Calculated properties

formula  case  method  remark  harmonic free energy of adsorption at 10 Pa (200 °C) [eV]  harmonic free energy of adsorption at 10 Pa (300 °C) [eV]  harmonic free energy of adsorption at 10 Pa (400 °C) [eV]
Al(Me-amd)Cl2 adsorbed on Al/Cu-terminated θ-CuAl2(101)  Me-amd: N,N'-dimethylacetamidinate  rev-vdW-DF2  this method missed its lab check on binding energies; some starts fell apart, so it may be short-lived  -0.02  0.29  0.59
Al(N(CH3)2)2F on the Al termination of Ni2Al3(10-11)  -  r²SCAN+rVV10//rev-vdW-DF2  the same calculation in rev-vdW-DF2 missed its lab check on binding energies  -1.97  -1.65  -1.33